DFT results

orthorhombic Ce2BaO4 [Pnma] was studied in r2SCAN+U, where its elastic constant (C11) equals 126 GPa, its elastic constant (C12) equals 66.7 GPa, its elastic constant (C13) equals 54.7 GPa, its elastic constant (C22) equals 213 GPa, its elastic constant (C23) equals 80.3 GPa and its elastic constant (C33) equals 162 GPa.
Within r²SCAN, Fe4Pd5Cu [P4/mmm] is found to have a reflectance (450 nm) of 59 %, a reflectance (550 nm) of 60 %, a reflectance (633 nm) of 61 % and a reflectance (650 nm) of 62 %.
Within r2SCAN+U, monoclinic GeV3O9 [Cc] is found to have an effective density of valence states at 300 K of 2.5e+20 per cm³, a distance to the next valence band of its spin of 0.06 eV and a distance to the valence top of the other spin of 2.11 eV.
C14H16CuF6N8O6S2 [P-1] was studied in r2SCAN+rVV10, where its electrons per atom (filled shells, Cu 3d) equals 9.3, its band centre from the valence band top (filled shells, Cu 3d) equals -1.99 eV, its electrons per atom (filled shells, C 2p) equals 2.7, its band centre from the valence band top (filled shells, C 2p) equals -4.90 eV, its electrons per atom (filled shells, O 2p) equals 4.8 and its band centre from the valence band top (filled shells, O 2p) equals -3.62 eV.